Simulation summary

wurtzite AlN [No. 186], (Ti(Al) + Zr(Al)) complex, charge +1, spin 1/2, about Cs symmetry, nucleus: Al with 4 N at 1.88 to 1.93 Å, 3.0 Å from the atom with the most spin by PBEsol on HSE06 geometries (remark: the isotropic part lacks core polarization) -> isotropic ²⁷Al hyperfine coupling a 26.1 MHz, axial ²⁷Al hyperfine coupling b (A∥ = a + 2b) 0.97 MHz
alpha-Al2O3, (La(Al) + V(O)) complex, charge -1, spin 1/2, about C1 symmetry, nucleus: Al with 5 O at 1.87 to 2.06 Å, 2.96 Å from the atom with the most spin by PBEsol on HSE06 geometries (remark: the isotropic part lacks core polarization) -> isotropic ²⁷Al hyperfine coupling a -23.9 MHz, axial ²⁷Al hyperfine coupling b (A∥ = a + 2b) 1.51 MHz